Computed values

| compound | space group | case | functional | remark | result |
|---|---|---|---|---|---|
| calcium oxalate (CaC2O4) | Pmna | - | DFT (r2SCAN) | - | highest polar longitudinal frequency 1735 cm-1 |
| BaAg2SnSe3S | P1 | - | r2SCAN with spin–orbit coupling | The undoped crystal's own electrons and holes change the coefficient by 10 μV/K or more up to 10¹⁸ per cm³ at 600 K and up to 10¹⁹ at 900 K, and the second set's often at heavier doping and lower temperature too. Those values hang on the gap, and on giving electrons and holes the same relaxation time. r2SCAN usually makes a gap too narrow. HSE06 gives these bands a gap of 0.98 eV | undoped conductivity over relaxation time (300 K) 4.4e-05 ×10¹⁸ per Ω m s; undoped conductivity over relaxation time (600 K) 0.017 ×10¹⁸ per Ω m s; undoped conductivity over relaxation time (900 K) 0.16 ×10¹⁸ per Ω m s |
| KSb4F13 | I-4 | - | DFT (r2SCAN) | - | mean on site force constant (K) 33 N/m; mean on site force constant (Sb) 324 N/m; mean on site force constant (F) 110 N/m |
| SrSc2S4 | Pnma | holes | r2SCAN with spin–orbit coupling | - | highest power factor over relaxation time (with a coefficient of at least 100 microvolt per K, 300 K) 5.0 ×10¹⁰ W/(m K² s) |
| TlMnAs3S6 | P31c | at 300 kelvin | DFT (r2SCAN) | - | frequency below which heat is carried (50%) 55 cm-1; frequency below which heat is carried (90%) 283 cm-1 |
| PbCdOCl2 | P21/c | holes | r2SCAN with spin–orbit coupling | - | highest power factor over relaxation time (300 K) 7.5 ×10¹⁰ W/(m K² s); highest power factor over relaxation time (600 K) 11 ×10¹⁰ W/(m K² s); highest power factor over relaxation time (900 K) 12 ×10¹⁰ W/(m K² s) |
| SnNb3S6 | P63/mcm | - | DFT (r2SCAN) | - | rms displacement along one axis at 298 K (Sn) 0.116 Å; rms displacement along one axis at 298 K (Nb) 0.067 Å; rms displacement along one axis at 298 K (S) 0.077 Å |
| Sc3Se4 | Cmmm | - | DFT (r2SCAN) | - | highest phonon energy 37 meV |
| t-zirconia | - | - | DFT (r2SCAN) | - | compliances at 0 K (S11 + S12) 1.77 1/TPa; compliances at 0 K (S13) -0.37 1/TPa; compliances at 0 K (S33) 3.63 1/TPa |
| Mg2OSe | Pmmn | at 600 kelvin | DFT (r2SCAN) | - | median free path (heat carriers) 5.9 nm; median speed (heat carriers) 3.3 km/s; median lifetime (heat carriers) 2.2 ps |
| CaZnSi2N4 | I-4 | at 300 kelvin | DFT (r2SCAN) | - | median free path (heat carriers) 57 nm; median speed (heat carriers) 4.7 km/s; median lifetime (heat carriers) 11 ps |
| NaEuVO4 | Cmcm | - | DFT (r2SCAN) | has imaginary modes | most imaginary phonon frequency -26 cm-1 |